At the scalar-relativistic r²SCAN level, an isolated C⁰–La⁰ atom pair (minimum-energy electronic state among those found) shows an E_HOMO at R = 0.45 Å of -2.89 eV, an E_HOMO at R = 0.5 Å of -3.15 eV, an E_HOMO at R = 0.6 Å of -3.26 eV, an E_HOMO at R = 0.7 Å of -2.86 eV, an E_HOMO at R = 0.8 Å of -2.61 eV and an E_HOMO at R = 0.9 Å of -2.56 eV.
At the scalar-relativistic r²SCAN level, an isolated P⁰–Pd⁰ atom pair (minimum-energy electronic state among those found) shows an E_HOMO at R = 0.6 Å of -6.25 eV, an E_HOMO at R = 0.7 Å of -6.59 eV, an E_HOMO at R = 0.8 Å of -5.13 eV, an E_HOMO at R = 0.9 Å of -4.85 eV, an E_HOMO at R = 1 Å of -5.10 eV and an E_HOMO at R = 1.1 Å of -5.36 eV.